{"formula": "Be2HgZnS4", "sg": "Cm, no. 8", "xc": "PBEsol", "energy of formation [eV per atom]": -0.71}
{"formula": "Mg3Zn4Te7", "sg": "R3m", "xc": "AM05", "remark": "doubtful: it includes the strain energy of another functional's geometry", "energy of formation [eV per atom]": -0.56}
{"formula": "ordered Ga0.5In0.5Se", "sg": "R3m, no. 160", "xc": "WC", "remark": "doubtful: it includes the strain energy of another functional's geometry", "energy of formation [eV per atom]": -0.38}
{"formula": "Na2YBiTe4", "sg": "P2/m, no. 10", "xc": "r2SCAN", "energy of formation [eV per atom]": -1.12}
{"formula": "CoAgSn2", "sg": "P-3m1, no. 164", "xc": "TM", "remark": "doubtful: the cell isn't fully relaxed", "energy of formation [eV per atom]": -0.05}
{"formula": "BSiPN4", "sg": "R3, no. 146", "xc": "r2SCAN+D4", "energy of formation [eV per atom]": -0.99}
{"formula": "TaTiN2", "sg": "Cmc21", "xc": "BEEF-vdW", "energy of formation [eV per atom]": -1.20}
{"formula": "ScMoSnN", "sg": "P63mc, no. 186", "xc": "mBEEF", "remark": "doubtful: it includes the strain energy of another functional's geometry", "energy of formation [eV per atom]": -0.71}
{"formula": "Cu2HgSnSe2Te2", "sg": "Fmm2", "xc": "PET-OMAD-S (machine-learned potential)", "energy of formation [eV per atom]": -0.17}
{"formula": "ZrMoSiGe", "sg": "Pmm2, no. 25", "xc": "HSE06", "energy of formation [eV per atom]": -0.30}
{"formula": "GaAl2B2N5", "sg": "Imm2, no. 44", "xc": "revTPSS", "remark": "doubtful: it includes the strain energy of another functional's geometry", "energy of formation [eV per atom]": -0.91}
{"formula": "Pb4Sn2SeSTe4", "sg": "Cm, no. 8", "xc": "PET-OMat-S (machine-learned potential)", "energy of formation [eV per atom]": -0.41}
{"formula": "NiCu", "sg": "Pmma", "xc": "PBEsol", "energy of formation [eV per atom]": 0.06}
{"formula": "CdZn3SSe3", "sg": "P3m1, no. 156", "xc": "r2SCAN", "energy of formation [eV per atom]": -0.82}
{"formula": "La2CSe", "sg": "P63/mmc, no. 194", "xc": "r2SCAN", "energy of formation [eV per atom]": -1.23}
{"formula": "LiNbCu4", "sg": "F-43m, no. 216", "xc": "r2SCAN", "energy of formation [eV per atom]": 0.14}